Computed values

Crystal & Case & Functional & Remark & Result \\
\hline
a free-standing (0001) film of 7 cation layers cut from wurtzite (P63mc) AlN & 2×2 cell, with 3 × (OH⁻ added on the positive face and H⁺ added on the negative face), doped with 1 In for Al per 33 Å² cell, dopants in the middle layers & r²SCAN+rVV10 & not checked against measurements; sensitive to the arrangement of H; its sign can depend on which middle layer the dopants took & doping-induced change in the vacuum level difference (positive polar surface minus negative polar surface) -0.24 eV \\
t-ZrO2 (101) slab in vacuum (P42/nmc, 6 cation layers) & indexed on a 3.6 × 3.6 × 5.2 Å cell, with 2 H2O taken up on each face, doped with 2 La for Zr and 1 O vacancy per 45 Å² cell, dopants in the outermost cation layer & PBEsol on r²SCAN+rVV10 geometries & not checked against measurements; includes a lasting rearrangement of the host; sensitive to the arrangement of H & E_vac offset change vs. undoped film (dopant-side face − far face) -0.57 eV \\
freestanding HfO2 membrane with (111) faces and 6 cation layers, derived from the polar oIII polymorph (Pca2_1) & polar axis c, with 1 × (OH⁻ added on the positive face and H⁺ added on the negative face), doped with 2 Gd for Hf and 1 O vacancy per 45 Å² cell, dopants in the outermost cation layer at the polarization's positive face & LDA on r²SCAN+rVV10 geometries & not checked against measurements; includes a lasting rearrangement of the host; sensitive to the arrangement of H & doping-induced change in the vacuum level difference (positive polar surface minus negative polar surface) -0.92 eV \\